Calculated properties

Compound & Symmetry & Case & Functional & Remark & Result \\
\hline
LaIrAl$_{3}$ & I4mm & - & vdW-DF-C09 & - & density of states within about 0.2 eV of the Fermi level 0.603 states/eV per atom \\
CsNa2InCl6 & R3 & - & optB88-vdW & doubtful: it includes the strain energy of another functional's geometry & energy of formation -1.79 eV/atom \\
SrPtCuZn & R3m & - & DFT-r2SCAN & - & density 7.968 g/cm³; mean distance to the nearest neighbour 2.640 Å; lattice constant a 4.341 Å; lattice constant c 15.77 Å; mean distance from the Pt site to its 6 nearest neighbours 2.575 Å \\
ordered Na$_{1.5}$Li$_{0.5}$Se & P$\bar{4}$m2 & - & TASK & doubtful & hole mass (harmonic mean over directions) 1.169 m_e \\
Zr4InO2S & P-6m2 & - & SevenNet-0 (machine-learned potential) & without LO-TO splitting & top optical phonon 409 cm-1 \\
Al2Se2S & Cm & - & MACE-MPA-0+D3(BJ) (machine-learned potential) & without LO-TO splitting & top optical phonon 441 cm-1 \\
Li$_{2}$TlGaTe$_{4}$ & I$\bar{4}$ & - & PET-OMat-S (machine-learned potential) & - & volume 33.1 Å³/atom \\
InGa$_{2}$N$_{2}$As & Imm2 & -1.5% biaxial strain in the (001) plane & MACE-MPA-0 (machine-learned potential) & doubtful: it relaxed to a cell whose proportions differ from the given one's by over 8% & volume 16.2 Å³/atom \\